Simulation summary

Au on Hf's site in HfC (Fm-3m) (rich limits set by the pure elements or spontaneous vacancies, ignoring other compounds) was studied in PBEsol on r²SCAN geometries (remark: not checked against measurements), where its solution energy of Au under Hf-rich conditions, relative to bulk Au equals 6.33 eV and its solution energy of Au under C-rich conditions, relative to bulk Au equals 5.11 eV.

an additional titanium atom in the amorphous Al2O3 matrix (charge +1, Fermi level at mid-gap, mean over cells' lowest sites) was studied in HSE06 on r²SCAN geometries (remark: not checked against measurements; a learned potential made the glass; charge or spin leaves the guest in some cells; an electronic state is unsure), where its E_sol (ref. free Ti atom) equals -4.36 eV.

an extra Ag atom in organosilicate glass (SiCOH) with one methyl group to three Si (charge -1, Fermi level at mid-gap, mean over cells' lowest sites) was studied in r²SCAN+rVV10 on r²SCAN geometries (remark: not checked against measurements; the glass is a bond-switching model), where its formation energy in the Ag-rich limit (bulk Ag reference) equals 4.33 eV and its E_sol (ref. free Ag atom) equals 1.16 eV.

A Pd_Ta center in TaC (No. 225) (rich limits set by the pure elements or spontaneous vacancies, ignoring other compounds) was studied in RPBE on r²SCAN geometries (remark: not checked against measurements), where its solution energy of Pd under Ta-rich conditions, relative to bulk Pd equals 3.68 eV and its solution energy of Pd under C-rich conditions, relative to bulk Pd equals 3.26 eV.

Within r²SCAN, the V_Sc–He complex in ScAl (No. 221) (He next to 8 Al and 6 Sc, including the vacancy's formation, He taken from He gas, removed Sc referred to the pure element) (remark: not checked against measurements) is found to have a heat of solution without zero-point correction of 2.45 eV and a ZPE-corrected solution energy of 2.53 eV.

An Ir_i center in Ta4N5 (No. 87) was studied in optB86b-vdW on r²SCAN geometries (remark: not checked against measurements), where its Ir defect formation energy (reference: elemental bulk Ir) equals 4.25 eV.

A Bi_Nb center in NbN (No. 187) was studied in PBEsol on r²SCAN geometries (remark: not checked against measurements), where its Bi impurity formation energy, referenced to bulk Bi and bulk Nb equals 6.55 eV.

Within rev-vdW-DF2 on r²SCAN+rVV10 geometries, one triplet O2 molecule in amorphous HfO2 (at one cell's lowest site, centred 1.98 Å from the nearest atom of the undisturbed glass, closest contact O to O 2.16 Å) (remark: not checked against measurements; a learned potential made the glass; the search can miss sites where the gas takes an electron or reacts; the gas is partly an ion, which semilocal DFT favours; some of the gas's spin passes to the glass) is found to have a solution energy (relative to the free gas, negative if bound) of 1.22 eV.

One He atom in Y2O3 in the amorphous state (at one cell's lowest site, centred 2.35 Å from the nearest atom of the undisturbed glass, closest contact He to Y 2.45 Å) was studied in r²SCAN+rVV10 (remark: not checked against measurements; a learned potential made the glass), where its solution energy (relative to the free gas, negative if bound) equals 0.27 eV and its E_sol(with ZPE) − E_sol(without ZPE) equals 0.05 eV.

Within r²SCAN, an extra nickel atom in a borosilicate glass with four B to 15 Si atoms (charge -1, Fermi level at mid-gap, mean over cells' lowest sites) (remark: not checked against measurements; the glass is a bond-switching model) is found to have a formation energy in the Ni-rich limit (bulk Ni reference) of 4.45 eV and an E_sol (ref. free Ni atom) of -0.14 eV.

an additional molybdenum atom in the amorphous As2Se3 matrix (charge +5, Fermi level at mid-gap, mean over cells' lowest sites) was studied in PBEsol on r²SCAN geometries (remark: not checked against measurements; a learned potential made the glass; the guest binds to a flaw of the glass in some cells), where its formation energy in the Mo-rich limit (bulk Mo reference) equals 3.17 eV and its E_sol (ref. free Mo atom) equals -3.94 eV.

A Ge_Al center in RhAl (No. 221) was studied in RPBE on r²SCAN geometries (remark: not checked against measurements), where its Ge impurity formation energy, referenced to bulk Ge and bulk Al equals 1.79 eV.

The V_Mo–S complex in Mo3Si (No. 223) (S next to 6 Mo and 3 Si, including the vacancy's formation, S taken from H2S with release of H2, removed Mo referred to the pure element) was studied in r²SCAN+rVV10 on rescaled r²SCAN geometries (remark: not checked against measurements), where its heat of solution without zero-point correction equals 2.19 eV and its impurity solution energy after r2SCAN zero-point correction equals 2.10 eV.

W on Si's site in Pd2Si (P-62m) (the lowest of the inequivalent sites) was studied in PBEsol on r²SCAN geometries (remark: not checked against measurements), where its W impurity formation energy, referenced to bulk W and bulk Si equals 3.79 eV.

A Bi_Ti center in TiSi (No. 62) was studied in r²SCAN (remark: not checked against measurements), where its Bi impurity formation energy, referenced to bulk Bi and bulk Ti equals 6.15 eV.

A Si_C center in NbC (No. 225) was studied in optB86b-vdW on r²SCAN geometries (remark: not checked against measurements), where its solution energy of Si relative to bulk Si and diamond equals 3.19 eV.

One N2 molecule in Zr2Al2O7 in the amorphous state (at one cell's lowest site, centred 2.51 Å from the nearest atom of the undisturbed glass, closest contact N to Al 2.16 Å) was studied in r²SCAN+rVV10 (remark: not checked against measurements; a learned potential made the glass; for the intact gas, which may also react with the glass), where its solution energy (relative to the free gas, negative if bound) equals 0.88 eV and its E_sol(with ZPE) − E_sol(without ZPE) equals 0.09 eV.

Within PBEsol on r²SCAN geometries, an additional molybdenum atom in the amorphous ZrO2 matrix (charge +2, Fermi level at mid-gap, mean over cells' lowest sites) (remark: not checked against measurements; a learned potential made the glass; charge or spin leaves the guest in some cells) is found to have a formation energy in the Mo-rich limit (bulk Mo reference) of 1.01 eV and an E_sol (ref. free Mo atom) of -6.11 eV.

A Sn_C center in W2C (No. 162) (the lowest of the inequivalent sites, rich limits set by the pure elements or spontaneous vacancies, ignoring other compounds) was studied in r²SCAN (remark: not checked against measurements), where its solution energy of Sn under W-rich conditions, relative to bulk Sn equals 7.26 eV and its solution energy of Sn under C-rich conditions, relative to bulk Sn equals 7.34 eV.

The V_Si–B complex in VSi2 (No. 180) (B next to 5 Si and 5 V, including the vacancy's formation, B taken from α-rhombohedral B, removed Si referred to the pure element) was studied in r²SCAN+rVV10 on rescaled r²SCAN geometries (remark: not checked against measurements), where its heat of solution without zero-point correction equals 1.32 eV.

Within optB86b-vdW on r²SCAN geometries, substitutional vanadium on the Si site in ZrSi2 (No. 63) (the lowest of the inequivalent sites) (remark: not checked against measurements) is found to have a V impurity formation energy, referenced to bulk V and bulk Si of 1.24 eV.

an additional gallium atom in the amorphous Ru50Ti50 matrix (relaxed from the largest voids, mean over sites) was studied in r²SCAN (remark: not checked against measurements; a learned potential made the glass), where its formation energy in the Ga-rich limit (bulk Ga reference) equals -0.50 eV and its insertion energy at the transition state of the easiest hop, with respect to bulk Ga equals 0.71 eV.

Within RPBE on r²SCAN geometries, a Be_Ta center in TaN (No. 189) (the lowest of the inequivalent sites, rich limits set by the pure elements or spontaneous vacancies, ignoring other compounds) (remark: not checked against measurements; may not be converged with the cell's size) is found to have a solution energy of Be under Ta-rich conditions, relative to bulk Be of 1.79 eV and a solution energy of Be under N-rich conditions, relative to bulk Be of -0.18 eV.

Within RPBE on rescaled r²SCAN geometries, the V_Mo–Br complex in MoN (No. 62) (Br next to 5 Mo and 6 N, host N displaced off the lattice sites, including the vacancy's formation, Br taken from Br2 gas, removed Mo referred to the pure element) (remark: not checked against measurements; the defect's cell may have distorted, which slightly raises its energy; the small cell strains the trapped impurity, raising its energy) is found to have a heat of solution without zero-point correction of 6.38 eV and an impurity solution energy after r2SCAN zero-point correction of 6.41 eV.